According to r2SCAN, Sr2EuNbO6 (space group P21/c) has a Nb NQCC (absolute value) of 13.8 MHz and a highest pure quadrupole resonance frequency of niobium of 2.14 MHz. At the r2SCAN+U level, Li2MnVF6 (space group R3) shows a splitting between the top valence band and the next same-spin band of 0.00 eV and a magnitude of the VBM offset between spin channels of 2.16 eV.